Calculated properties

Q: What does r2SCAN give for interstitial N in wurtzite AlN (P63mc) (in its lowest form at each charge) (remark: not checked against measurements)?
A: The E(0/-) - E_VBM is 2.13 eV, the pressure coefficient of ε(0/-1) − E_V is -5 meV/GPa and the pressure coefficient of E_C − ε(0/-1) is 47 meV/GPa.

Q: What does r²SCAN + transition-state theory with r²SCAN vibrations give for the Ti adatom on the Si/Ti-terminated C49-TiSi₂(001) surface (unreconstructed surface) (remark: this method missed its lab check on pure metals' adatoms; its lowest form is Ti on Si's site plus Si adatom; uses lower magnetic states in which it wasn't relaxed; this ideal face wouldn't be stable in equilibrium)?
A: The lg D_defect (D in cm²/s, 300 °C, along [100]) is -13.9, the lg(δD) for surface mass transport parallel to [100], δD in cm³/s, T = 100 °C, stoichiometric crystal is -48.6, the lg(δD) for surface mass transport parallel to [100], δD in cm³/s, T = 300 °C, stoichiometric crystal is -34.7 and the lg(δD) for surface mass transport parallel to [100], δD in cm³/s, T = 400 °C, stoichiometric crystal is -30.9.

Q: What does one-shot HSE06 on r²SCAN+rVV10 orbitals and geometries give for a freestanding (001)-oriented Hf₀.₅Zr₀.₅O₂ thin film 4 cation layers thick, cut from the ferroelectric orthorhombic Pca2_1 phase (polar axis [001], Hf planes alternating with Zr planes, 1×2 cell, 1 × (O²⁻ adsorbed on the + face, O²⁻ removed from the − face) per 53 Å² cell) (remark: not checked against measurements; it may have no barrier to the lower form; only metastable; the k-mesh can miss a band edge)?
A: The electron affinity χ of the positively poled surface, referenced to the bulk conduction band minimum is 3.35 eV and the E_ea relative to the bulk conduction-band edge (negatively polarised face) is 2.62 eV.

Task: estimate the r²SCAN ΔSCF on r²SCAN+rVV10 geometries result for an Os atom (bonded to 4 O) of gaseous osmium tetroxide (OsO4) (free gas-phase molecule) (remark: its lab check passed, but lacked some of these elements; its calibration, in a metal, may not carry over; functionals disagree widely; less sure for a transition metal in a compound).
Answer: Os 4f7/2 binding energy (referenced to the vacuum level, calibrated to one measured line) 65.15 eV

Task: estimate the transition-state theory on r²SCAN+rVV10 result for the reaction O-H* + AlMe3 → O-AlMe2* + CH4 (first ligand exchange) on a-SiO₂ at a surface coverage of 4.1 OH/nm² (calculated in a cell of 1.45 square nanometers) (remark: this method missed its lab check on barriers; one patch of a glass that a learned potential made).
Answer: log10 surface reaction rate constant (s⁻¹, from the adsorbed state, 100 °C) 11.3, log10 surface reaction rate constant (s⁻¹, from the adsorbed state, 200 °C) 11.6, log10 surface reaction rate constant (s⁻¹, from the adsorbed state, 300 °C) 11.8 and log10 surface reaction rate constant (s⁻¹, from the adsorbed state, 400 °C) 12.0

Task: estimate the ωB97M-V//r²SCAN+rVV10 result for the reaction O-H* + RuCpEt(CO)2 → O-RuEt(CO)2* + CpH (RuCpEt(CO)2 = dicarbonyl(cyclopentadienyl)(ethyl)ruthenium) on a-Al₂O₃ with a surface OH coverage of 7.2 per nm² (cell footprint 1.11 nm²) (remark: not checked against measurements; one patch of a glass that a learned potential made; the slab has a lower form).
Answer: energy of the adsorbed products relative to the separated reactants -0.34 eV, ΔE, separated reactants → separated products -0.08 eV and energy required to desorb the gaseous product 0.25 eV

Task: estimate the r²SCAN-D4//ωB97X-D3(BJ) result for the gas-phase dissociative electron attachment e⁻ + GeH3(SiMe3) → GeH3⁻ + SiMe3 (remark: not checked against measurements).
Answer: thermochemical reaction threshold ΔE(0 K) 1.48 eV

Task: estimate the scalar-relativistic ωB97M-V result for the K–Kr pair (neutral atoms, isolated) (lowest electronic state found, head-on collision, vs. center-of-mass energy) (remark: not checked against measurements).
Answer: classical turning point at 1000 eV 0.542 Å and classical turning point at 3000 eV 0.3694 Å